According to r2SCAN, B on Al's site next to Be on Al's site in wurtzite AlN (P63mc) (charge 0, C1 symmetry, local vibrational mode: the only one, in a phonon gap) (remark: its lab check passed, but had no case like this) has a vibrational frequency in the harmonic approximation of 593 cm^-1 and a harmonic LVM frequency for ¹⁰B instead of ¹¹B at the defect B site of 598 cm^-1.
At the HSE06 on r2SCAN geometries level, a Zn atom (neighbours O at 1.97, 2.00 and 2.15 Å; H at 1.60 Å; nearest metal Zn at 2.77 Å; 1.6 Å from the defect) at interstitial H (charge -1; as H on metal; nearest metals Zn at 1.6 Å, Zn at 1.7 Å, In at 3.1 Å, In at 3.4 Å and Zn at 3.4 Å) in amorphous In-Ga-Zn oxide (In:Ga:Zn = 5:1:6) (remark: such values missed their lab check; a learned potential made the glass; usually not the lowest form at this charge; includes a lasting rearrangement of the glass; the sign means little, as η is near 1) shows a C_Q (e²qQ/h) of ⁶⁷Zn of -26.8 MHz and an EFG asymmetry parameter η of 0.99.
According to r2SCAN molecular dynamics, the recoil ejection of SiBr from the surface of Si(100)-(2×1), with one H on each dimer atom, then modified (H replaced by Br: 5.1 per nm²) (kick along the outward normal to the group SiBr as a whole, which has 3 Si-Si bonds to the surface and whose Si lies 2.08 Å below the highest atom, 1.18 nm² cell at 0 K) (remark: this method missed its lab check on differences between elements' cohesive energies; a weaker kick already tears the group apart; the threshold for a recoil of one of its atoms alone could be quite different) has a recoil energy threshold of 17.1 eV and a threshold recoil energy normalized to the frozen-atom removal energy of 2.74.
At the r2SCAN level, an In atom (bonded to 6 O at 2.12 to 2.50 Å) (the higher in coupling of 2 such) in amorphous indium gallium zinc oxide with an atomic ratio of In:Ga:Zn = 10:1:1 (defect-free, melt-quenched sample 6) (remark: such values missed their lab check, which had only other elements; a learned potential made the glass) shows a C_Q(¹¹⁵In) of 158 MHz and an EFG asymmetry parameter η of 0.79.
At the r2SCAN ΔSCF on r2SCAN+rVV10 geometries level, a surface O atom (bonded to Si, and to Sr of the adsorbate; 0.3 Å below the adsorbate-free surface's top heavy atom) beside reacted Sr(C5Me5)2 (split into C10H15Sr (on O) and C10H16 (with H from the slab, with no bond to the surface)) on OH-terminated α-cristobalite SiO2(101) bearing 4.9 single Si–OH groups per square nanometer (coverage = 0.61/nm2) (remark: its lab check passed, but had no case like this; other products may be lower) shows an EB(O 1s) (adsorbate-free surface E_vac = 0, calibrated to one experimental line) of 535.06 eV, an O 1s binding energy shift relative to the substrate peak of -2.91 eV, an O 1s BE shift from the substrate line (initial-state part only) of -2.29 eV and an O 1s core-level shift from the substrate line (final-state part only) of -0.62 eV.
At the r2SCAN+rVV10 level, the reaction Sn-O + CH3OH → Sn-OCH3 + H-O of one molecule with one Sn-O bond in SnO2 with an amorphous structure (transition state for one 1.92 Å Sn–O bond chosen for a low TS energy, attacked Sn bonded to 6 O, leaving O bonded to 2 Sn with a bond angle of 140°) (remark: a learned potential made the glass; other bonds change too; the attacked bond doesn't fully break) shows a Sn–O distance (attacked atom to leaving atom) of 2.05 Å, a distance between the attacked Sn and the O of the molecule of 2.41 Å, a distance of the transferred hydrogen atom from the molecule's oxygen atom of 1.46 Å and a distance between the leaving O and the transferred H of 1.05 Å.
At the HSE06 level, N on Si's site with added H near the interface of SiO2 on Si0.75Ge0.25(001) strained to Si (2.4 Å into the Si0.75Ge0.25 from interface 1) (remark: one site in one model) shows a total spin magnetization in charge state 0 of 0.00 Bohr magnetons and a Hirshfeld spin on the main spin-bearing atom, Si, q = 0 of -0.12 Bohr magnetons.
At the rev-vdW-DF2 level, the elementary step Al(CH2CHCH2)Cl2* + * → Al(CH2CHCH2)Cl* + Cl* on Ni2Al3(10-11) with Al termination (remark: this method missed its lab check) shows an activation barrier relative to the adsorbed reactant of 0.07 eV and an ETS relative to the gas-phase reactant of -2.73 eV.
At the PBE0-D3(BJ)/SMD//B3LYP-D4 level, the aqueous cleavage of the Ge-Ge bond of Ge(OH)2F-GeH3 (a cluster model of germanium) by water (3 further explicit waters, in pure water, associative path) (remark: this method missed its lab check; ωB97M-V's barriers for Ge and SiGe are far above those from measured etch rates) shows a Gibbs free energy barrier at 25 °C (largest rise from the reactants or any preceding minimum) of 155.1 kJ/mol and a log10 of the per-bond transition state theory rate in s⁻¹ at 25 °C in pure H2O of -14.4.
At the binary-encounter-Bethe (BEB) theory on G0W0 levels//ωB97X-D3(BJ) level, gaseous Y(NH2)3 (name: triamidoyttrium) (remark: not checked against measurements) shows a σ_ion (total, electron impact, 10 eV) of 0.519 Å², a σ_ion (total, electron impact, 12 eV) of 1.57 Å², a σ_ion (total, electron impact, 15 eV) of 3.48 Å², a σ_ion (total, electron impact, 20 eV) of 6.57 Å², a σ_ion (total, electron impact, 30 eV) of 10.4 Å² and a σ_ion (total, electron impact, 50 eV) of 13.6 Å².
According to a mean-field microkinetic model on optB88-vdW//rev-vdW-DF2 (worse than guessing on published processes), thermal ALD of NiAl on Al/Ni-terminated NiAl(110) from Ni(dmap)2, then AlH3(N(CH3)3) (doses: 10 Pa for 2 s then 100 Pa for 10 s, with 5 s purges, dmap: 1-dimethylamino-2-propoxide) (remark: this model missed its lab check; growth from the precursor alone may be false; the model has no sink for the precursor's carbon, so any that stays limits growth; unlimited, CVD-like growth from an endless supply of gas, off the film's composition, with solid C favoured; the amount may depend on the film's assumed reach; the co-reactant alone keeps depositing its own metal) has a net Al growth per cycle at 300 °C of 1.2e+07 atoms/nm², a net Ni growth per cycle at 300 °C of 70 atoms/nm², a net Al growth per cycle at 400 °C of 1.1e+07 atoms/nm² and a net Ni growth per cycle at 400 °C of 130 atoms/nm².
According to HISS, a near-interface V_Al in a pseudomorphic Al0.25Ga0.75N/GaN(0001) heterostructure (3.5 Å into the Al0.25Ga0.75N from interface 2, the N face, (000-1), of GaN against Al0.25Ga0.75N, at a site bonded to 4 N, Fermi level at the VBM of GaN, against fcc Al) (remark: one site in one model; a hybrid's energy for a metal is a doubtful reference; not checked against measurements) has a defect formation energy in charge state 0 of 10.09 eV, a defect formation energy in charge state -1 of 11.72 eV, a defect formation energy in charge state -2 of 13.90 eV and a defect formation energy in charge state -3 of 16.53 eV.
According to RPBE on rescaled rev-vdW-DF2 geometries, H out-diffusion at the Al/Ir-terminated IrAl(110) surface (subsurface (up to 2.15 Å deep) → surface, most stable site of each, for the weakest-bound H at 9.8 atoms/nm² (5/cell), others still adsorbed) (remark: not checked against measurements; the saddle leads to a state with another adatom moved; not the effective barrier, as the route passes a lower minimum that would trap the atom) has an energy of the saddle point relative to the starting site, without zero-point energy of 0.12 eV.
At the r2SCAN+rVV10 level, the reaction Se-Se + CH3OH → Se-OCH3 + H-Se of one molecule with one Se-Se bond in GeSe2 with an amorphous structure (at one 2.31 Å bond picked for a low product, with the attacked Se bonded to 1 Se and 1 Ge, and the leaving Se to 1 Se and 1 Ge at an angle of 108° to the bond) (remark: this method missed its lab check on reaction energies; a learned potential made the glass) shows a ΔEr with respect to the isolated gas molecule and the empty glass host (exothermic if < 0) of 0.68 eV.
According to r2SCAN+rVV10, the reaction O-H* + Hf(NEtMe)4 → O-Hf(NEtMe)3* + HNEtMe (first ligand exchange) on hydroxylated monoclinic HfO2(-111) surface bearing 2.3 terminal OH, 2.3 bridging OH and 2.3 H2O per nm² (1.31 nm² surface cell) (remark: not checked against measurements; other bonds change too) has a final-state energy with the by-product desorbed, referenced to the isolated reactants of -0.80 eV and a desorption energy of the gaseous byproduct of 0.90 eV.
At the optB88-vdW//rev-vdW-DF2 level, the Si2H6–NiSi(010) adsorption system (nickel/silicon surface termination, Miller indices in the b < a < c setting) (remark: the same calculation in rev-vdW-DF2 missed its lab check on binding energies; an adsorbate has partly split) shows a ΔG_ads (harmonic approximation, 200 °C, 10 Pa) of -0.06 eV, a ΔG_ads (harmonic approximation, 300 °C, 10 Pa) of 0.21 eV and a ΔG_ads (harmonic approximation, 400 °C, 10 Pa) of 0.48 eV.